Computed values

We ran r2SCAN meta-GGA on clean and atomically smooth fcc Ir(100) surface (118 Å² surface supercell) (remark: not checked against measurements) and found that its fraction of reflected electrons that keep their in-plane wavevector is 1 and its fraction of electrons reflected into another band is 0.13.
We ran r2SCAN meta-GGA on the (110) facet of CsCl-type RuAl after random addition of 0.75 ML of native atoms at crystal lattice positions (mean over 2 configurations, 101 Å² surface unit cell) (remark: not checked against measurements) and found that its fraction of reflected electrons that keep their in-plane wavevector is 0.35 and its fraction of electrons reflected into another band is 0.44.
When TiN/Rh(100) interface with fcc Rh and a thin melt-quenched TiN layer (43×10¹⁴ atoms/cm² in the layer, 2-sample average, 116 Å² lateral cell) is calculated with r2SCAN meta-GGA (remark: not checked against measurements; a learned potential made the layer; so thin a layer can crystallize, which makes the result depend on the cell), the fraction of reflected electrons that keep their in-plane wavevector is 0.44 and the fraction of electrons reflected into another band is 0.42.
When bcc Mo(211) with one adsorbed N atom per cell (146 Å² surface cell) is calculated with r2SCAN meta-GGA (remark: not checked against measurements), the fraction of reflected electrons that keep their in-plane wavevector is 0.70 and the fraction of electrons reflected into another band is 0.26.
When Si-terminated fluorite CoSi2(111) with one adsorbed O atom per cell (cut with its top layer 0.77 Å above the next (Co) layer, 147 Å² surface cell) is calculated with r2SCAN meta-GGA (remark: not checked against measurements), the fraction of reflected electrons that keep their in-plane wavevector is 0.67 and the fraction of electrons reflected into another band is 0.49.
When O-covered fcc Rh(110), 8.2 O atoms nm⁻², random deposition followed by annealing (mean over 2 configurations, 123 Å² surface unit cell) is calculated with r2SCAN meta-GGA (remark: not checked against measurements), the fraction of reflected electrons that keep their in-plane wavevector is 0.37 and the fraction of electrons reflected into another band is 0.47.
We ran r2SCAN meta-GGA on RuO₂-capped hcp Ru(112̄0) with a thin, melt-quenched cap (41×10¹⁴ atoms/cm² in the layer, 2-sample average, 80 Å² lateral cell) (remark: not checked against measurements; a learned potential made the layer) and found that its fraction of reflected electrons that keep their in-plane wavevector is 0.45 and its fraction of electrons reflected into another band is 0.55.
We ran r2SCAN meta-GGA on D019 Al3Y(0001) with one adsorbed N atom per cell (137 Å² surface supercell) (remark: not checked against measurements; includes a change of the whole surface's reconstruction) and found that its fraction of reflected electrons that keep their in-plane wavevector is 0.48 and its fraction of electrons reflected into another band is 0.40.
When hcp Ru(10-11) roughened by 0.5 monolayer of its own atoms on random lattice sites (mean of 2 samples, cut with its top layer 0.34 Å above the next, 105 Å² surface cell) is calculated with r2SCAN meta-GGA (remark: not checked against measurements), the fraction of reflected electrons that keep their in-plane wavevector is 0.28 and the fraction of electrons reflected into another band is 0.63.
When single Al atom adsorbed on the fcc Cu(111) surface in each periodic cell (89 Å² surface supercell) is calculated with r2SCAN meta-GGA (remark: not checked against measurements), the fraction of reflected electrons that keep their in-plane wavevector is 0.67 and the fraction of electrons reflected into another band is 0.00.
When one nitrogen atom per cell adsorbed on MnP-type NiSi(010) (114 Å² surface supercell) is calculated with r2SCAN meta-GGA (remark: not checked against measurements), the fraction of reflected electrons that keep their in-plane wavevector is 0.58 and the fraction of electrons reflected into another band is 0.45.
When Al-terminated L12 Al3Sc(100) with one adsorbed H atom per cell (134 Å² surface supercell) is calculated with r2SCAN meta-GGA (remark: not checked against measurements), the fraction of reflected electrons that keep their in-plane wavevector is 0.89 and the fraction of electrons reflected into another band is 0.10.